First-principles data

PaSc3Os4(211) surface [No. 123] by DFT-r2SCAN → specific surface energy 2.28 J m-2